Calculated properties

rev-vdW-DF2 predicts that an ordered monolayer of the aminosilane C16H21NSi (O-H* + R-SiMe2(NMe2) → O-SiMe2R* + HNMe2, R = biphenyl-4-yl) on hydroxylated α-Al2O3(0001), with 15.3 bridging OH per nm² (2.04 molecules per nm², 2 per cell) (remark: this kind of calculation missed its lab check; such tilts were far too large) has a mean tilt of the tails from the surface normal of 53.5 degrees. rev-vdW-DF2 predicts that an ordered monolayer of the alkyne C20H38 (R-C≡CH → RCC* + ½ H2, R = octadecyl) on unmodified copper (100) (5.26 molecules/nm², 2 per cell) (remark: this kind of calculation missed its lab check; such tilts were far too large) has a mean tilt of the tails from the surface normal of 27 degrees.